Calculated properties

Compound & System & Functional & Remark & Result \\
\hline
AlH$_{2}$I* → AlHI* + H* on Al/Cu-terminated θ-CuAl$_{2}$(101) & - & RPBE//rev-vdW-DF2 & this method puts whole depositions too far uphill & reaction energy with each species adsorbed separately -0.18 eV \\
SiH$_{4}$* → SiH$_{3}$* + H* on Ru(10$\bar{1}$5) precovered with 8.9 O/nm² & 1.35 nm² cell & rev-vdW-DF2 & not checked against measurements; the layer rearranges into a higher form than its reference, and a lower one may exist; it may split as it lands; the search may have missed a lower arrangement of the layer & reaction energy with each species adsorbed separately -0.79 eV \\
amorphous Ta2O5 with 4.7 OH per nm² & reaction O-Ti(NMe2)3* + H2O → O-Ti(NMe2)2(OH)* + HNMe2 (co-reactant's ligand exchange; following O-H* + Ti(NMe2)4 → O-Ti(NMe2)3* + HNMe2; the grafted Ti is bonded to two O and one OH of the surface), 1.27 nm² cell & ωB97M-V//r2SCAN+rVV10 & not checked against measurements; one patch of a glass that a learned potential made; other bonds change too & energy change on going from the separated reactants to the separated products -0.36 eV; reaction energy excluding product desorption (separated reactants to adsorbed products) -1.05 eV; desorption energy of the gaseous product 0.69 eV \\
reaction Al(EtCp)I2* → Al(EtCp)I* + I* on Al-terminated Ni2Al3(10-11) & - & r2SCAN+rVV10//rev-vdW-DF2 & this method puts whole depositions too far uphill; an adsorbate's ring lies on the surface, and has nearly left its metal & reaction energy with each species adsorbed separately -0.28 eV \\
CH$_{3}$CH$_{2}$I* → C$_{2}$H$_{5}$* + I* on Ir(111) precovered with 7.8 Cl/nm² & 1.03 nm² cell & r2SCAN+rVV10//rev-vdW-DF2 & not checked against measurements; the layer rearranges into a higher form than its reference, and a lower one may exist; the search may have missed a lower arrangement of the layer & reaction energy with each species adsorbed separately -0.23 eV \\
fluorinated rutile SnO2(110), with 9.3 F per nm² & ligand transfer F* + AlCl2(CH3) → Cl* + AlFCl(CH3), which hands Cl to a top Sn atom (originally bonded to 5 O and 1 F), 1.29 nm² cell & rev-vdW-DF2//r2SCAN+rVV10 & not checked against measurements; sensitive to the slab's thickness; the product has a lower form & energy change of reaction, separated reactants to products after desorption 1.13 eV; product desorption energy 2.67 eV \\
unpassivated TiN(100) surface & etch step *NH2 + *NH → *N + NH3(g) (NH3 forming from NH2 and a neighbouring NH; once the site has reacted with 3 HBr), 1.16 nm² cell & RPBE//r2SCAN+rVV10 & not checked against measurements; other bonds change too; the initial surface may have a lower form; the reference surface relaxed to a lower form & reaction energy to the separated products, at the best site found -0.65 eV \\
the reaction SiFI2* → SiFI* + I* on Ni/Si-terminated NiSi(010) (axes b < a < c) & - & rev-vdW-DF2 & not checked against measurements & reaction energy with each species adsorbed separately -0.85 eV \\
the reaction HCOOH* → CHOH* + O* on Rh(111) precovered with 1.3 acac per nm² & 1.57 nm² cell, acac: acetylacetonate & rev-vdW-DF2 & not checked against measurements & reaction energy with each species adsorbed separately 0.00 eV \\
non-crystalline SiOCN with 11 atom % H (represented by Si$_{40}$O$_{40}$N$_{18}$C$_{10}$H$_{14}$) & reaction Si-O + HCl → Si-Cl + H-O of one molecule with one Si-O bond, at one 1.62 Å bond picked as typical, with the attacked Si bonded to 3 O and 1 N, and the leaving O to 2 Si at an angle of 120° to the bond & r2SCAN+rVV10 & this method missed its lab check on reaction energies; the glass is a bond-switching model; the attacked bond doesn't fully break & ΔE$_{rxn}$ (vs. free molecule + empty glass, negative = favourable) 1.44 eV \\
the reaction SiHCl3* → SiHCl2* + Cl* on Si-terminated NbSi2(10-12) precovered with 6.5 Br per nm² & 1.53 nm² cell & RPBE//rev-vdW-DF2 & not checked against measurements; the surface itself rearranges & reaction energy with each species adsorbed separately 1.82 eV \\
the reaction Al(CH2CHCH2)(CH3)* → Al(CH3)* + CH2CHCH2* on Al-terminated NiAl(100) & - & r2SCAN+rVV10//rev-vdW-DF2 & this method puts whole depositions too far uphill & reaction energy with each species adsorbed separately -1.19 eV \\
surface reaction SiClI$_{3}$(a) → SiClI$_{2}$(a) + I(a) on the Si termination of HfSi(210) (unit cell axes b < c < a) & - & optB88-vdW//rev-vdW-DF2 & not checked against measurements; an adsorbate has partly split; a pose with a barely broken bond is lower & reaction energy with each species adsorbed separately -0.64 eV \\
amorphous Si$_{3}$N$_{4}$ with NH$_{2}$ and NH surface densities of 4.3 and 4.3 nm⁻² & etch step (*N)3SiF + HF(g) + HF(g) → (*N)2SiF2 + *NH + HF(g) (HF breaking the Si-N back bond, with a second HF as the proton's relay), at the Si that starts bonded to F at 1.61, N at 1.74, N at 1.74 and N at 1.75 Å, whose 1.74 Å bond breaks, 1.16 nm² cell & r2SCAN+rVV10 & not checked against measurements; its edge-sharing tetrahedra may be unusually reactive; one patch of a glass that a learned potential made; one site of one small amorphous model; the surface is metastable, as it has a lower form & ΣE(isolated products) − ΣE(isolated reactants) -1.23 eV; final-state energy relative to the separated reactants (products still adsorbed) -1.68 eV; desorption energy of the gas-phase product 0.45 eV \\
reaction Si3H8* → SiH3SiH2SiH2* + H* on Si-terminated MnP-type RhSi(011) (axes b < a < c) precovered with 4.4 CH2CHCH2 per nm² & 1.58 nm² cell & rev-vdW-DF2 & not checked against measurements; a bond is so stretched that an adsorbate may be little more than its pieces; the layer rearranges into a higher form than its reference, and a lower one may exist & reaction energy with each species adsorbed separately -1.40 eV \\
NH$_{3}$* → NH$_{2}$* + H* on Mo(110) precovered with 6.2 I/nm² & 1.12 nm² cell & RPBE//rev-vdW-DF2 & not checked against measurements & reaction energy with each species adsorbed separately -0.41 eV \\
ZnF$_{2}$(110) surface & ligand transfer F* + BBr3 → Br* + BFBr2, which hands Br to a top Zn atom (originally bonded to 5 F), 1.65 nm² cell & rev-vdW-DF2//r2SCAN+rVV10 & not checked against measurements; the product has a lower form & energy change of reaction, separated reactants to products after desorption -0.62 eV; product desorption energy 0.46 eV \\
the reaction Hf(NH3)(Cp)* → Hf(NH3)* + (Cp)* on Hf/N-terminated HfN(100) & - & r2SCAN+rVV10//rev-vdW-DF2 & this method puts whole depositions too far uphill & reaction energy with each species adsorbed separately 0.61 eV \\
cyclo[C(CCH$_{3}$)CHCHCHCH]* + * → cyclo[C(CCH$_{2}$)CHCHCHCH]* + H* on CoSi$_{2}$(110) (Co/Si-terminated) & - & rev-vdW-DF2 & not checked against measurements; the surface itself rearranges & reaction energy with each species adsorbed separately 0.59 eV \\
fragmentation of surface-bound SiFCH$_{3}$ into CH$_{3}$ and SiF adsorbates on ZrSi$_{2}$(021) (Si as the terminating layer, unit cell edges c < a < b) & - & RPBE//rev-vdW-DF2 & not checked against measurements & reaction energy with each species adsorbed separately -0.39 eV \\
the reaction CN* → C* + N* on Al/Ru-terminated RuAl(110) & - & r2SCAN+rVV10//rev-vdW-DF2 & not checked against measurements; the slab's lower magnetic state isn't used & reaction energy with each species adsorbed separately -0.65 eV \\
unpassivated GaSb(110) surface & etch step (*Cl)(*SbCl)GaCl2 → the surface without it + GaCl3(g) (GaCl3 leaving; once the site has reacted with 3 Cl2), 1.58 nm² cell & HSE06-D3(BJ)//r2SCAN+rVV10 & not checked against measurements; it's only for a move to another site; other bonds change too & reaction energy to the adsorbed products, before desorption -1.17 eV \\
α-cristobalite SiO2(101) with 4.9 single silanols per nm² & reaction O-H* + Si2Cl6 + NMe3 → O-Si(SiCl3)Cl2* + NMe3·HCl (first ligand exchange; SiCl3 = trichlorosilyl), 1.63 nm² cell & RPBE//r2SCAN+rVV10 & not checked against measurements; other bonds change too & final-state energy with the by-product desorbed, referenced to the isolated reactants -0.37 eV; energy change on going from infinitely separated reactants to surface-bound products, before any desorb -0.61 eV; desorption energy of the gas-phase product 0.24 eV \\
otherwise uncovered silicon (001) surface with 2×1 periodicity & reaction CH3* + H* → CH4(g) (recombinative desorption) at facing atoms of two dimer rows (Ge-CH3 and Ge-H), 2.36 nm² cell & rev-vdW-DF2//r2SCAN+rVV10 & not checked against measurements; a bare dimer is flat rather than buckled in some state; a state with two lone dangling bonds may have a lower, spin-polarized form; its electronic state is in doubt & reaction energy to the adsorbed products, before desorption 0.97 eV \\